AgGaSn (I4mm) by GGA-PBEsol => ρ 8.214 g cm⁻³, average nearest-neighbor distance 2.885 Å, a 3.133 Å, lattice parameter c 12.21 Å, ⟨d⟩ from the Ag site to its 12 NNs 2.998 Å
L12 Pd<sub>3</sub>Fe by GGA-PBE => ρ 10.58 g cm⁻³, average nearest-neighbor distance 2.751 Å, a 3.891 Å, ⟨d⟩ from the Pd site to its 12 NNs 2.751 Å; vs lab value: a = 3.851 Å (cP4, L1_2 type)